DFT results

optB88-vdW//r2SCAN+rVV10 predicts that tetrakis(dimethylamido)hafnium adsorbed on a full inhibitor layer of 1-octanethiol (bound by OctSH + OH* → C8H17S* + H2O; 4.2 per nm²) on amorphous HfO2 with 6.7 OH per nm² (1.19 nm² cell) (remark: not checked against measurements; one patch of a glass that a learned potential made) has an adsorption energy for molecular (undissociated) adsorption, negative if favourable of -0.90 eV. r2SCAN+rVV10 predicts that MoCl5 adsorbed on a full inhibitor layer of benzoic acid (bound by PhCOOH → C7H5O2* + ½ H2; 2.0 per nm²) on W(110) (clean surface) (1.48 nm² periodic slab model) (remark: not checked against measurements; the inhibitors move aside, over an unknown barrier) has an adsorption energy for molecular (undissociated) adsorption, negative if favourable of -1.92 eV. optB88-vdW//r2SCAN+rVV10 gives tricarbonyl(trimethylenemethane)ruthenium adsorbed on a full inhibitor layer of butanoic acid (bound by nPrCOOH → C4H7O2* + ½ H2; 5.6 per nm²) on bare TiN(100) (1.78 nm² cell) (remark: not checked against measurements; its electronic state is in doubt) an adsorption energy for molecular (undissociated) adsorption, negative if favourable of -0.61 eV.